DFT results

[transition-state theory on ωB97M-V//r2SCAN+rVV10] amorphous HfO2 with 6.7 OH per nm², (cyclopentadienyl)tris(dimethylamido)zirconium adsorbed on a full inhibitor layer of (dimethylamino)trimethylsilane (bound by SiMe3(NMe2) + H* → SiC3H9* + C2H7N; 2.5 per nm²), less one molecule per cell,, 1.19 nm² cell (remark: not checked against measurements; one patch of a glass that a learned potential made; with estimated vibrations): Arrhenius activation energy of molecular desorption at 250 °C = 1.18 eV, decadic logarithm of the molecular desorption rate constant in s⁻¹ at 150 °C = 4.9, decadic logarithm of the molecular desorption rate constant in s⁻¹ at 250 °C = 7.6, decadic logarithm of the molecular desorption rate constant in s⁻¹ at 350 °C = 9.5